Calculated properties

crystal, space group, system, functional, calculated band-gap energy [eV], expt.
monoclinic AuCdI₃ (gold cadmium iodide), C2/m, -, HSE06+D3(BJ), 2.11, -
monoclinic CGe₃Si₃Sn, Cm, -, HISS, 0.00, -
orthorhombic HgSiTe, Pmn2₁, -, LDA, 0.00, -
orthorhombic Al₃AsP₂, Imm2, "+1.5% biaxial strain parallel to (100), zero out-of-plane strain", HSE06, 2.11, -
monoclinic HfMoGe₄ (hafnium molybdenum germanide), C2/m, same cell size and shape as NbMoGe₄, HSE06, 0.00, -
brookite TiO2, Pbca, "+1.6% uniaxial strain along [001], other dimensions held", HSE06, 3.90, "unstrained TiO2 (brookite, Pbca): band gap = 3.0 eV"
hexagonal digallium trisulfide, -, -, HSE06, 2.96, "Ga2S3 (α): band gap = 3.42 eV (77 K, transmission and reflectivity)"
orthorhombic W-Au-Pd compound W₂AuPd₃, Pmm2, -, HISS, 0.00, -
1T-ZrTe2, P-3m1, +3% uniaxial strain along [1-100], MS0, 0.00, -
trigonal Al₂AsBP₂, P3m1, "-1.5% biaxial strain parallel to (101̄0), zero out-of-plane strain", HSE06, 1.66, -
trigonal ZnHfN₂ (zinc hafnium nitride), P3m1, +1.5% axial strain in the [0001] direction, DD-r2SCANH, 3.42, -
cubic Cd₆Ga₂N (cadmium gallium nitride), Fm3̄m, same cell size and shape as Mg₆Ga₂N, PBEsol, 0.00, -